Task: estimate the M06-SX result for Ga2AlAs2P (No. 156).
Answer: calculated Eg 1.80 eV

Task: estimate the PBEsol result for NaHSe (No. 9).
Answer: calculated Eg 2.46 eV